With PBEsol, we obtain for NaO<sub>3</sub> [#4] (+0.5% uniaxial deformation along [001]) a density of states N(E) averaged over approximately E<sub>F</sub> ± 0.2 eV of 1.157 states/eV per atom.

With r²SCAN, we obtain for Hf2TaRu [P4/mmm] a density of states N(E) averaged over approximately E<sub>F</sub> ± 0.2 eV of 0.845 states/eV per atom, a mean Fermi speed of 4.430 10⁵ m/s, an unscreened plasma energy averaged over polarisation directions of 5.415 eV, a ħω_p,ab of 6.062 eV, an ω<sub>p</sub> ∥ c of 3.804 eV and a (ρλ)_avg over directions of 8.538 10⁻¹⁶ Ω m².

With r²SCAN, we obtain for MgLaYAl [#216] a density of states N(E) averaged over approximately E<sub>F</sub> ± 0.2 eV of 0.599 states/eV per atom, a mean Fermi speed of 3.223 10⁵ m/s, an unscreened plasma energy averaged over polarisation directions of 2.504 eV and a (ρλ)_avg over directions of 26.03 10⁻¹⁶ Ω m².

With optPBE-vdW, we obtain for Hf<sub>2</sub>TaAu [#123] a density of states N(E) averaged over approximately E<sub>F</sub> ± 0.2 eV of 0.906 states/eV per atom and a mean Fermi speed of 4.018 10⁵ m/s.

Calculations on BaAsF [Cmcm] (+2% biaxial strain in the (001) plane) with SG4 (remark: doubtful) yield a density of states N(E) averaged over approximately E<sub>F</sub> ± 0.2 eV of 0.164 states/eV per atom.

Calculations on TiNb<sub>5</sub> [#65] (pressure: 2.5 GPa) with HSE06 yield a density of states N(E) averaged over approximately E<sub>F</sub> ± 0.2 eV of 1.090 states/eV per atom.

With GAM, we obtain for MgCuZnCdSe<sub>4</sub> [#82] (pressure: 4 GPa) a density of states N(E) averaged over approximately E<sub>F</sub> ± 0.2 eV of 0.731 states/eV per atom.

With LDA, we obtain for HfTaCd [#129] (at the lattice parameters of HfTaAg) a density of states N(E) averaged over approximately E<sub>F</sub> ± 0.2 eV of 0.652 states/eV per atom.

With optB88-vdW, we obtain for Nb2Pt [I4/mcm] a density of states N(E) averaged over approximately E<sub>F</sub> ± 0.2 eV of 1.043 states/eV per atom.

Calculations on Co<sub>3</sub>Si [#194] (+2.4% uniaxial deformation along [0001]) with MS-B86bl yield a density of states N(E) averaged over approximately E<sub>F</sub> ± 0.2 eV of 0.824 states/eV per atom, a ΔE vs. the undeformed cell of 7.860 meV atom⁻¹ and a σ<sub>uniaxial</sub> (tensile > 0) of 10.29 GPa.

Calculations on MnSi<sub>2</sub> [#181] with revTPSS yield a density of states N(E) averaged over approximately E<sub>F</sub> ± 0.2 eV of 0.323 states/eV per atom, a spin polarisation near the Fermi level of 99.06 % and a largest local spin magnetic moment μ<sub>spin</sub> of 1.095 μB.

With HSE06, we obtain for Ti2Ru3Al [P4/mmm] (+1.2% biaxial strain in the (001) plane) (remark: doubtful) a density of states N(E) averaged over approximately E<sub>F</sub> ± 0.2 eV of 0.322 states/eV per atom.

With r²SCAN+rVV10, we obtain for MgIr2Sn2 [P-3m1] (+1.5% biaxial strain in the (11-20) plane, other dimensions held) a density of states N(E) averaged over approximately E<sub>F</sub> ± 0.2 eV of 0.385 states/eV per atom.

With HSE06, we obtain for HfZrNbTe<sub>6</sub> [#156] (+0.8% (0001) biaxial strain) a density of states N(E) averaged over approximately E<sub>F</sub> ± 0.2 eV of 0.351 states/eV per atom.

With PBEsol, we obtain for SrLaPt<sub>2</sub>Ga<sub>2</sub> [#164] a density of states N(E) averaged over approximately E<sub>F</sub> ± 0.2 eV of 0.601 states/eV per atom, a Hill-averaged shear modulus G<sub>H</sub> of 21.40 GPa, a polycrystalline Young's modulus (Hill) of 58.72 GPa, an elastic modulus C<sub>11</sub> of 134.5 GPa, an elastic modulus C<sub>12</sub> of 96.82 GPa and an elastic modulus C<sub>13</sub> of 55.64 GPa.

Calculations on Ti<sub>2</sub>IrN [#166] with rev-vdW-DF2 yield a density of states N(E) averaged over approximately E<sub>F</sub> ± 0.2 eV of 0.718 states/eV per atom and a mean Fermi speed of 3.693 10⁵ m/s.

With PBEsol, we obtain for ordered TiZn<sub>0.75</sub>Hg<sub>0.25</sub> [#139] a density of states N(E) averaged over approximately E<sub>F</sub> ± 0.2 eV of 1.111 states/eV per atom, a spin polarisation near the Fermi level of -12.23 %, a Hill-averaged shear modulus G<sub>H</sub> of 40.33 GPa, a polycrystalline Young's modulus (Hill) of 108.8 GPa, an elastic modulus C<sub>11</sub> of 128.9 GPa and an elastic modulus C<sub>12</sub> of 114.4 GPa.

Calculations on Pt<sub>2</sub>CuLi [#47] (at the lattice parameters of Pt<sub>2</sub>CuZn) with TM yield a density of states N(E) averaged over approximately E<sub>F</sub> ± 0.2 eV of 0.732 states/eV per atom and a mean Fermi speed of 3.940 10⁵ m/s.

With HSE06, we obtain for AuCu [I41/amd] a density of states N(E) averaged over approximately E<sub>F</sub> ± 0.2 eV of 0.235 states/eV per atom and a mean Fermi speed of 13.06 10⁵ m/s.

Calculations on Zr<sub>2</sub>MoRh [#123] with vdW-DF3-opt1 yield a density of states N(E) averaged over approximately E<sub>F</sub> ± 0.2 eV of 0.886 states/eV per atom and a mean Fermi speed of 3.225 10⁵ m/s.

With PBEsol, we obtain for L12 NbIr<sub>3</sub> (+3% strain along [110], no Poisson relaxation) a density of states N(E) averaged over approximately E<sub>F</sub> ± 0.2 eV of 0.417 states/eV per atom, a mean Fermi speed of 5.869 10⁵ m/s, a ΔE vs. the undeformed cell of 25.09 meV atom⁻¹ and a σ<sub>uniaxial</sub> (tensile > 0) of 17.46 GPa.

Calculations on CaScTaCu<sub>2</sub> [#119] with WC (remark: doubtful: it relaxed to a cell whose proportions differ from the given one's by over 8%) yield a density of states N(E) averaged over approximately E<sub>F</sub> ± 0.2 eV of 1.397 states/eV per atom.

With PBEsol, we obtain for TiW2Sn [Ama2] a density of states N(E) averaged over approximately E<sub>F</sub> ± 0.2 eV of 0.435 states/eV per atom, a Hill-averaged shear modulus G<sub>H</sub> of 99.28 GPa, a polycrystalline Young's modulus (Hill) of 257.9 GPa, a Poisson's ratio (Voigt–Reuss–Hill average) of 0.299, a longitudinal wave speed c<sub>L</sub> in a polycrystal of 5.072 km/s and an isotropic aggregate V<sub>S</sub> of 2.717 km/s.

Calculations on Pt<sub>3</sub>IrSi<sub>2</sub> [#115] with AM05 yield a density of states N(E) averaged over approximately E<sub>F</sub> ± 0.2 eV of 0.149 states/eV per atom.

Calculations on YNi<sub>4</sub>Si [#65] (at the lattice parameters of YNi<sub>4</sub>Al) with PBEsol yield a density of states N(E) averaged over approximately E<sub>F</sub> ± 0.2 eV of 0.654 states/eV per atom, an unscreened plasma energy averaged over polarisation directions of 4.336 eV and a (ρλ)_avg over directions of 10.96 10⁻¹⁶ Ω m².

Calculations on CaLu<sub>2</sub>Ru [#123] (at the lattice parameters of CaY<sub>2</sub>Ru) with LAK yield a density of states N(E) averaged over approximately E<sub>F</sub> ± 0.2 eV of 0.554 states/eV per atom.

With PBEsol, we obtain for Y3As2Bi [P-3m1] (+1.6% biaxial strain in the (0001) plane) a density of states N(E) averaged over approximately E<sub>F</sub> ± 0.2 eV of 0.209 states/eV per atom, a ΔE vs. the undeformed cell of 4.322 meV atom⁻¹ and an average in-plane stress (tensile positive) of 1.661 GPa.

With HSE06, we obtain for TaNiCo [P63/mmc] (on the lattice of TaIrCo) a density of states N(E) averaged over approximately E<sub>F</sub> ± 0.2 eV of 0.305 states/eV per atom, a spin polarisation near the Fermi level of 74.94 % and a largest local spin magnetic moment μ<sub>spin</sub> of 1.658 μB.

Calculations on Sc<sub>2</sub>SbTe [#123] with LDA yield a density of states N(E) averaged over approximately E<sub>F</sub> ± 0.2 eV of 0.464 states/eV per atom, a mean Fermi speed of 5.636 10⁵ m/s and a ΔE relative to R-3m of 2.65 meV atom⁻¹.

With optB88-vdW, we obtain for FeNi<sub>4</sub> [#87] a density of states N(E) averaged over approximately E<sub>F</sub> ± 0.2 eV of 1.309 states/eV per atom, a spin polarisation near the Fermi level of -73.99 % and a largest local spin magnetic moment μ<sub>spin</sub> of 2.715 μB.

Calculations on TiNbP2 [R3m] with PBEsol yield a density of states N(E) averaged over approximately E<sub>F</sub> ± 0.2 eV of 0.628 states/eV per atom, a mean Fermi speed of 3.606 10⁵ m/s, a Hill-averaged shear modulus G<sub>H</sub> of 89.17 GPa, a polycrystalline Young's modulus (Hill) of 227.4 GPa, an elastic modulus C<sub>11</sub> of 263.3 GPa and an elastic modulus C<sub>12</sub> of 90.03 GPa.

With WC, we obtain for ScPt<sub>6</sub>Zn [#123] a density of states N(E) averaged over approximately E<sub>F</sub> ± 0.2 eV of 0.771 states/eV per atom.